| Crystal | Symmetry | Functional | Volume [Å³ per atom] |
|---|---|---|---|
| In6NP5 | C222 | PBE | 24.4 |
| MoTa3Co8 | P3m1 | MACE-MPA-0 (machine-learned potential) | 12.6 |